First-principles data

crystal; symmetry; case; theory; result
Mg3AgZn8; P3m1; neutral Mg vacancy (next to 4 Mg and 12 Zn), 36-atom cell; r2SCAN meta-GGA; "mean outward shift of the defect site's first shell of neighbours -0.035 Å; largest shift of a host atom 0.129 Å"
Al3GaSe3S2; Cm; -; r2SCAN meta-GGA; volume 20.1 Å³/atom
Ag4CuZn5; P4/mmm; (110) surface, 8.3 Å film; GGA-PBEsol; work function 4.56 eV
FeSeS; P213; -; r2SCAN+rVV10; mean electron mass 0.37 m_e